At the r²SCAN+rVV10 level, Zn2InSb2 (No. 164) shows a formation energy from the elements of -0.04 eV per atom.

According to r2SCAN, Nb13Pt3 (No. 38) has a formation energy from the elements of -0.28 eV per atom.

According to r2SCAN, Sc3PtGa3 (No. 12) has a formation energy from the elements of -0.87 eV per atom.

At the r²SCAN+rVV10 level, Rb4Hg3Cl10 (No. 139) shows a formation energy from the elements of -1.54 eV per atom.